Computed values

MgPd2PtN3F3 (No. 6) | PET-MAD-S 1.6 (machine-learned potential) (remark: doubtful: the cell and its end members may not have kept one structure) | formation energy referenced to the Pm phases of MgPt3N3F3 and MgPd3N3F3 -61.58 meV per atom